ωB97M-V/C-PCM//B3LYP-D4 run on hydrolytic Si–Si cleavage by solvent water at a SiHF-Si edge position of the H-passivated Si10 cage mimicking Si(100), 3 further explicit waters, in pure water, associative path (remark: this method missed its lab check) finished: Gibbs free energy change from the separated reactants to the product complex at 25 °C = -58.5 kJ/mol
r²SCAN-D4/SMD//B3LYP-D4 run on aqueous cleavage of the Ge-S bond of Ge(OH)3-SGeH3 (a cluster model of sulfur-passivated germanium) by H2O2 (keeping its O-O bond), 3 further explicit waters, etchant at 1 mol/L, associative path (remark: this method missed its lab check) finished: Gibbs free energy change from the separated reactants to the product complex at 25 °C = 44.9 kJ/mol
ωB97M-V/SMD//B3LYP-D4 run on aqueous-phase Ge–O bond-breaking reaction between HF and Ge(OH)3-OH, 3 further explicit waters, etchant at 1 mol/L, associative path (remark: this method missed its lab check) finished: Gibbs free energy change from the separated reactants to the product complex at 25 °C = -1.5 kJ/mol
DLPNO-CCSD(T)/CBS//B3LYP-D4 plus ωB97M-V/SMD solvation run on aqueous reaction of HCl with SiF3–NHSiH3 (a molecular model of silicon nitride) to cleave the Si–N linkage, 3 further explicit waters, etchant at 1 mol/L, its parts already together, associative path (remark: this method missed its lab check) finished: Gibbs free energy change from the separated reactants to the product complex at 25 °C = -24.0 kJ/mol
ωB97M-V/SMD//B3LYP-D4 run on aqueous cleavage of the Si-N bond of Si(NH2)2F-NHSiH3 (a cluster model of silicon nitride) by NH2OH (by its O), 3 further explicit waters, etchant at 1 mol/L, associative path (remark: this method missed its lab check) finished: Gibbs free energy change from the separated reactants to the product complex at 25 °C = -27.2 kJ/mol
r²SCAN-D4/SMD//B3LYP-D4 run on H3PO4 attack on a GaF2(H2O)-OGa(OH)2(H2O) cluster representing Ga2O3 with Ga–O bond rupture in aqueous medium, 3 further explicit waters, etchant at 1 mol/L, a path on which the metal first binds the new group (remark: this method missed its lab check; includes the metal's uptake of water; the metal may hold too few waters; forms with a further bridge, which can be much lower, were left out) finished: Gibbs free energy change from the separated reactants to the product complex at 25 °C = -32.5 kJ/mol
ωB97M-V/C-PCM//B3LYP-D4 run on aqueous cleavage of the Si-N bond of Si(NH2)2F-NHSiH3 (a cluster model of silicon nitride) by acetic acid, 3 further explicit waters, etchant at 1 mol/L, associative path (remark: this method missed its lab check) finished: Gibbs free energy change from the separated reactants to the product complex at 25 °C = -35.6 kJ/mol
LC-ωPBE-D3(BJ)/SMD//B3LYP-D4 run on Si–O bond cleavage in Si(OH)3-OTi(OH)3 (titanium silicate cluster model) by HF in aqueous solution, 3 further explicit waters, etchant at 1 mol/L, associative path (remark: this method missed its lab check; includes the metal's uptake of water; the metal may hold too few waters; forms with a further bridge, which can be much lower, were left out) finished: Gibbs free energy change from the separated reactants to the product complex at 25 °C = 7.8 kJ/mol
r²SCAN-D4/SMD//B3LYP-D4 run on aqueous cleavage of the Si-Si bond of SiH(OH)-SiH2 in the ring SiH(OH)(SiH2)3 (a cluster model of amorphous silicon) by HF2⁻, 3 further explicit waters, etchant at 1 mol/L, associative path (remark: this method missed its lab check) finished: Gibbs free energy change from the separated reactants to the product complex at 25 °C = -137.6 kJ/mol
ωB97M-V/C-PCM//B3LYP-D4 run on Si-C bond-breaking step in wet etching of low-k SiCOH (modeled by the SiF3-CH3 cluster) by HF in water, 6 further explicit waters, etchant at 1 mol/L, associative path (remark: this method missed its lab check) finished: Gibbs free energy change from the separated reactants to the product complex at 25 °C = -65.5 kJ/mol
r²SCAN-D4/SMD//B3LYP-D4 run on aqueous reaction of H3PO4 with Si(NHSiH3)3–NH2 (a molecular model of silicon nitride) to cleave the Si–N linkage, 3 further explicit waters, etchant at 1 mol/L, associative path (remark: this method missed its lab check) finished: Gibbs free energy change from the separated reactants to the product complex at 25 °C = -88.0 kJ/mol
PBE0-D3(BJ)/SMD//B3LYP-D4 run on aqueous-phase Ta–O bond scission by HF + H3O⁺ in the Ta2O5 model cluster TaO(OH)2-OTaO(OH)2, 3 further explicit waters, etchant at 1 mol/L, its parts already together, a path on which the metal first binds the new group (remark: this method missed its lab check; includes the metal's uptake of water; the metal may hold too few waters; forms with a further bridge, which can be much lower, were left out) finished: Gibbs free energy change from the separated reactants to the product complex at 25 °C = -71.8 kJ/mol
PBE0-D3(BJ)/SMD//B3LYP-D4 run on aqueous cleavage of the Sn-O bond of Sn(OH)3-OZn(OH)(H2O)2 (a cluster model of an oxide of In, Ga, Zn or Sn, such as IGZO or ITO) by HF, 3 further explicit waters, etchant at 1 mol/L, a path on which the metal first binds the new group (remark: this method missed its lab check; includes the metal's uptake of water; the metal may hold too few waters; forms with a further bridge, which can be much lower, were left out) finished: Gibbs free energy change from the separated reactants to the product complex at 25 °C = -91.6 kJ/mol
ωB97M-V/SMD//B3LYP-D4 run on HF2⁻ attack on a Zr(OH)2F-OZr(OH)3 cluster representing ZrO2 with Zr–O bond rupture in aqueous medium, 3 further explicit waters, etchant at 1 mol/L, a path on which the metal first binds the new group (remark: this method missed its lab check; includes the metal's uptake of water; the metal may hold too few waters; forms with a further bridge, which can be much lower, were left out) finished: Gibbs free energy change from the separated reactants to the product complex at 25 °C = -145.5 kJ/mol
PBE0-D3(BJ)/SMD//B3LYP-D4 run on Al-O bond-breaking reaction in wet etching of Al silicate by aqueous HCl (cluster model Al(OH)2(H2O)-OSi(OH)3), 3 further explicit waters, etchant at 1 mol/L, its parts already together, a path on which the metal first binds the new group (remark: this method missed its lab check; includes the metal's uptake of water; the metal may hold too few waters; forms with a further bridge, which can be much lower, were left out) finished: Gibbs free energy change from the separated reactants to the product complex at 25 °C = -15.3 kJ/mol
LC-ωPBE-D3(BJ)/SMD//B3LYP-D4 run on H3PO4 attack on an Y(OH)F(H2O)-OY(OH)2(H2O) cluster representing Y2O3 with Y–O bond rupture in aqueous medium, 3 further explicit waters, etchant at 1 mol/L, a path on which the metal first binds the new group (remark: this method missed its lab check; includes the metal's uptake of water; the metal may hold too few waters; forms with a further bridge, which can be much lower, were left out) finished: Gibbs free energy change from the separated reactants to the product complex at 25 °C = -141.8 kJ/mol
ωB97M-V/C-PCM//B3LYP-D4 run on cleavage of the Si–N bond by aqueous F⁻ in the Si(NH2)3-N(CH3)SiH3 cluster model of SiCN, 3 further explicit waters, etchant at 1 mol/L, associative path (remark: this method missed its lab check) finished: Gibbs free energy change from the separated reactants to the product complex at 25 °C = 16.4 kJ/mol
LC-ωPBE-D3(BJ)/SMD//B3LYP-D4 run on Ga–O bond cleavage in Ga(OH)2(H2O)-OGa(OH)2(H2O) (a cluster model of Ga2O3) by aqueous NH2OH attacking through its O atom, 3 further explicit waters, etchant at 1 mol/L, a path on which the metal first binds the new group (remark: this method missed its lab check; includes the metal's uptake of water; the metal may hold too few waters; forms with a further bridge, which can be much lower, were left out) finished: Gibbs free energy change from the separated reactants to the product complex at 25 °C = 4.9 kJ/mol
ωB97M-V/SMD//B3LYP-D4 run on aqueous cleavage of the Si-Sb bond of SiH2(OH)-SbH2 (a cluster model of antimony-doped silicon) by F⁻, 3 further explicit waters, etchant at 1 mol/L, associative path (remark: this method missed its lab check) finished: Gibbs free energy change from the separated reactants to the product complex at 25 °C = -38.1 kJ/mol
ωB97M-V/SMD//B3LYP-D4 run on Si–Ge hydrolysis (cluster: Si(GeH3)2F-GeH3, model for: SiGe, reagent and solvent: water), 3 further explicit waters, in pure water, associative path (remark: this method missed its lab check) finished: Gibbs free energy change from the separated reactants to the product complex at 25 °C = -62.1 kJ/mol
DLPNO-CCSD(T)/CBS//B3LYP-D4 plus ωB97M-V/SMD solvation run on cleavage of the Si–C bond in SiF3-CH3, a molecular model of low-k organosilicate glass, by the NH2O⁻ ion in water, 3 further explicit waters, etchant at 1 mol/L, associative path (remark: this method missed its lab check) finished: Gibbs free energy change from the separated reactants to the product complex at 25 °C = -146.2 kJ/mol
ωB97M-V/C-PCM//B3LYP-D4 run on breaking of the germanium-germanium bond in Ge(GeH3)2(OH)-GeH3 (a molecular model of germanium) by the OH⁻ ion in water, 3 further explicit waters, etchant at 1 mol/L, associative path (remark: this method missed its lab check) finished: Gibbs free energy change from the separated reactants to the product complex at 25 °C = 18.7 kJ/mol
ωB97M-V/C-PCM//B3LYP-D4 run on HCl attack on a Ge(OH)2F-OGe(OH)3 cluster representing GeO2 with Ge–O bond rupture in aqueous medium, 3 further explicit waters, etchant at 1 mol/L, its parts already together, associative path (remark: this method missed its lab check) finished: Gibbs free energy change from the separated reactants to the product complex at 25 °C = 8.9 kJ/mol
ωB97M-V/C-PCM//B3LYP-D4 run on aqueous cleavage of the In-O bond of [In(OH)3-OSi(OH)3]⁻ (a cluster model of a silicate of In) by F⁻, 3 further explicit waters, etchant at 1 mol/L, a path on which the metal first binds the new group (remark: this method missed its lab check; continuum solvation is poor at so high a charge; includes the metal's uptake of water; the metal may hold too few waters; forms with a further bridge, which can be much lower, were left out) finished: Gibbs free energy change from the separated reactants to the product complex at 25 °C = 8.2 kJ/mol
r²SCAN-D4/SMD//B3LYP-D4 run on aqueous cleavage of the B-N bond of B(OH)2-NHB(NH2)2 (a cluster model of boron nitride) by H3PO4, 3 further explicit waters, etchant at 1 mol/L, associative path (remark: this method missed its lab check) finished: Gibbs free energy change from the separated reactants to the product complex at 25 °C = -36.1 kJ/mol
LC-ωPBE-D3(BJ)/SMD//B3LYP-D4 run on the aqueous cleavage of the Si-H bond of Si(OSiH3)2(SiH3)-H (a cluster model of silicon's native oxide) by HF2⁻, 3 further explicit waters, etchant at 1 mol/L, associative path (remark: this method missed its lab check) finished: Gibbs free energy change from the separated reactants to the product complex at 25 °C = -80.0 kJ/mol
ωB97M-V/SMD//B3LYP-D4 run on HF2⁻ attack on a Ga(OH)F(H2O)-OGa(OH)2(H2O) cluster representing Ga2O3 with Ga–O bond rupture in aqueous medium, 3 further explicit waters, etchant at 1 mol/L, a path on which the metal first binds the new group (remark: this method missed its lab check; includes the metal's uptake of water; the metal may hold too few waters; forms with a further bridge, which can be much lower, were left out) finished: Gibbs free energy change from the separated reactants to the product complex at 25 °C = -30.3 kJ/mol
PBE0-D3(BJ)/SMD//B3LYP-D4 run on aqueous-phase Ge–O bond scission by HF + H3O⁺ in the GeO2 model cluster GeF3-OGe(OH)3, 3 further explicit waters, etchant at 1 mol/L, its parts already together, associative path (remark: this method missed its lab check) finished: Gibbs free energy change from the separated reactants to the product complex at 25 °C = -27.0 kJ/mol
PBE0-D3(BJ)/SMD//B3LYP-D4 run on NH2O⁻ attack on a Si(OSiH3)F2-OSiH3 cluster representing SiO2 with Si–O bond rupture in aqueous medium, 3 further explicit waters, etchant at 1 mol/L, associative path (remark: this method missed its lab check) finished: Gibbs free energy change from the separated reactants to the product complex at 25 °C = -29.9 kJ/mol
ωB97M-V/SMD//B3LYP-D4 run on OH⁻ attack on a Ge(OH)3-SiH3 cluster representing SiGe with Ge–Si bond rupture in aqueous medium, 3 further explicit waters, etchant at 1 mol/L, associative path (remark: this method missed its lab check) finished: Gibbs free energy change from the separated reactants to the product complex at 25 °C = -26.8 kJ/mol
ωB97M-V/SMD//B3LYP-D4 run on aqueous cleavage of the Si-O bond of Si(OSi(OH)3)(OH)2-OSi(OH)3 (a cluster model of SiO2) by HF, 3 further explicit waters, etchant at 1 mol/L, associative path (remark: this method missed its lab check) finished: Gibbs free energy change from the separated reactants to the product complex at 25 °C = 0.9 kJ/mol
ωB97M-V/C-PCM//B3LYP-D4 run on the aqueous cleavage of the Ga-As bond of Ga(OH)2(H2O)-AsH2 (a cluster model of GaAs) by H2SO4, 3 further explicit waters, etchant at 1 mol/L, its parts already together, a path on which the metal first binds the new group (remark: this method missed its lab check; includes the metal's uptake of water; the metal may hold too few waters) finished: Gibbs free energy change from the separated reactants to the product complex at 25 °C = -43.1 kJ/mol